Simulation summary

compound, space group, system, functional, result
Mg6VZnO8, P4/mmm, "neutral O vacancy (next to 5 Mg and 1 Zn), 32-atom cell, from the pure elements", PBEsol, formation energy 5.9 eV
HfZrTi2O8, I-4, -, WC, computed band gap 3.2 eV